Calculated properties

[DFT (r2SCAN)] scheelite-type strontium molybdate(VI) (#88), point defect Ag_{Mo}, 1 of 4 replaced: net spin magnetisation per cell = 3 μ_B, largest on-site spin moment = 0.695 μ_B
[DFT-PBEsol] cubic NbIr3(311) surface (#221), film thickness 7.0 Å: N(E) within ~0.2 eV of EF = 0.995 states/eV per atom
[DFT-PBEsol] rhombohedral ScBiO3 (#148), neutral point defect Bi_{Sc}, 30-atom cell, chemical potentials of the pure elements: ΔEf = 6.23 eV
[DD-RSH-CAM] rhombohedral KBiSSe (#160), neutral point defect v_{S}, 28-atom supercell: calculated largest eigenvalue gap in the neighborhood of the Fermi level = 1.451 eV, calculated highest occupied to lowest unoccupied eigenvalue gap = 1.451 eV
[DFT-PBEsol] rhombohedral MnFe4Co3 (#166), neutral point defect v_{Mn}, 32-atom supercell (remark: doubtful): net spin magnetisation per cell = 66.89 μ_B
[GW (G0W0 from r2SCAN)] orthorhombic SrO2 (strontium dioxide) (#63): calculated band gap Eg = 5.19 eV
[DFT-PBEsol] tetragonal La2Rh2Au (#127): atomic volume = 21.4 Å^3/atom
[DFT (r2SCAN)] tetragonal In3S4 (#141), point defect Mg_{In} (6-fold site), 1 of 12 replaced: substitutional energy = -2.58 eV